Computed values

v2-sregTM predicts that a neutral In-on-Ag antisite (11-fold site) in Ni4Ag3In3 in P-3m1 (30-atom cell) has a density of states within about 0.4 eV of the Fermi energy of 0.576 states/eV per atom.
PBEsol predicts that a neutral missing antimony atom (site 1 of 5) in In6AsSb5 in P4mm (supercell size: 24 atoms, reference: pure elements) has a formation energy of 0.72 eV.
HSEsol predicts that the (11-20) surface of SrGeF6 in R-3m (10.7 Å film) has a calculated E_gap of 8.16 eV.
r2SCAN gives Co4Pd in R-3m a magnetization M of 1.55 μ_B/atom.
r2SCAN gives a substitutional antimony impurity at the lead site in Ag5Pb2O6 in P-31m (on 1 of 4 sublattice sites) a density of states within about 0.4 eV of the Fermi energy of 0.065 states/eV per atom.
MACE-MPA-0 (machine-learned potential) predicts that the CoNi2Zn (11-20) surface in R-3m (slab thickness = 7.5 Å) has a surface energy γ of 2.02 J/m2.
BEEF-vdW gives the Mg2ZnN2 (100) surface in C2/m (slab thickness = 13.9 Å) an IP of 4.37 eV.
r2SCAN predicts that WSi3O8 in Immm (remark: doubtful: the gap is so narrow that the bands may be inverted) has a hole effective mass (harmonic mean over directions) of 1.395 m0.
SevenNet-l3i5 (machine-learned potential) predicts that a substitutional antimony impurity at the germanium site in ordered Ge0.125Si0.875 in R-3m (+0.8% equibiaxial strain in (0001) ∥ cubic {111}, replacing 1 in every 4) has a substitution energy E_sub of 0.08 eV.
Measurements on Sn (I41/amd) find a mean surface energy of 0.68 J/m² (polycrystal). MS0 predicts that the hcp Sn (0001) surface (slab thickness = 5.3 Å) has a surface energy γ of 0.31 J/m2.
BLYP gives a neutral germanium interstitial in GeSi2 in Pm (24-site supercell, μ_Si at the Si-rich limit) (remark: doubtful: it includes the strain energy of another functional's geometry) a formation energy of 4.61 eV.
HSE06 predicts that Au6AgSn5 in Pm has a density of states within about 0.4 eV of the Fermi energy of 0.322 states/eV per atom.